Within PET-OMat-S (machine-learned potential), Au9CuAg2 [Cmmm, no. 65] is found to have a speed of sound (shear waves, polycrystal) of 0.949 km s⁻¹ and a θD from elastic constants of 124.0 K.

La3Li3Bi3Sb [Cc, no. 9] was studied in MACE-MPA-0 (machine-learned potential), where its speed of sound (shear waves, polycrystal) equals 1.969 km s⁻¹ and its θD from elastic constants equals 216.9 K.

Ag2Al2SSe3 [C2] was studied in PBEsol, where its speed of sound (shear waves, polycrystal) equals 1.917 km s⁻¹ and its θD from elastic constants equals 225.2 K.

Within MACE-MPA-0 (machine-learned potential), ordered Mn3Si0.25Ge0.75 [Pm-3m, no. 221] is found to have a speed of sound (shear waves, polycrystal) of 2.869 km s⁻¹ and a θD from elastic constants of 419.2 K.

Within EAM (force field), Pd8Ag5Au [C2/m, no. 12] is found to have a speed of sound (shear waves, polycrystal) of 1.820 km s⁻¹ and a θD from elastic constants of 245.2 K.

Within r2SCAN, ordered Ga2P0.5Sb0.5Bi [P-42m, no. 111] is found to have a speed of sound (shear waves, polycrystal) of 2.254 km s⁻¹ and a θD from elastic constants of 245.6 K.

ordered Sc3AsSe1.5S0.5 [C2, no. 5] was studied in r2SCAN, where its speed of sound (shear waves, polycrystal) equals 3.412 km s⁻¹ and its θD from elastic constants equals 415.2 K.

Within MACE-MPA-0 (machine-learned potential), Pd2InPb3 [Fmm2, no. 42] is found to have a speed of sound (shear waves, polycrystal) of 1.265 km s⁻¹ and a θD from elastic constants of 148.1 K.

Within PET-MAD-S 1.6 (machine-learned potential), Y8RuIrSe6 [Immm, no. 71] is found to have a speed of sound (shear waves, polycrystal) of 2.261 km s⁻¹ and a θD from elastic constants of 257.8 K.

Within r2SCAN, FePd4 [I4/m, no. 87] is found to have a speed of sound (shear waves, polycrystal) of 2.217 km s⁻¹ and a θD from elastic constants of 304.9 K.

Y3LuSi4 [Cm, no. 8] was studied in PET-MAD-S 1.6 (machine-learned potential), where its speed of sound (shear waves, polycrystal) equals 3.320 km s⁻¹ and its θD from elastic constants equals 393.5 K.

BaPbSrCaTe4 [P2/m, no. 10] was studied in r2SCAN, where its speed of sound (shear waves, polycrystal) equals 1.964 km s⁻¹ and its θD from elastic constants equals 194.0 K.

Within SevenNet-0+D3(BJ) (machine-learned potential), Cs3RbLi4Si2O8 [P1] is found to have a speed of sound (shear waves, polycrystal) of 2.323 km s⁻¹ and a θD from elastic constants of 309.6 K.

ZrTi2Pt4Si4 [Imm2, no. 44] was studied in PET-OMat-S (machine-learned potential), where its speed of sound (shear waves, polycrystal) equals 2.684 km s⁻¹ and its θD from elastic constants equals 356.3 K.

Li4Cd2Si2SeS5Te2 [P1] was studied in MACE-MPA-0 (machine-learned potential), where its speed of sound (shear waves, polycrystal) equals 2.104 km s⁻¹ and its θD from elastic constants equals 243.4 K.

Within MACE-MPA-0 (machine-learned potential), Co6Fe3AlIn2 [Immm, no. 71] is found to have a speed of sound (shear waves, polycrystal) of 3.004 km s⁻¹ and a θD from elastic constants of 428.3 K.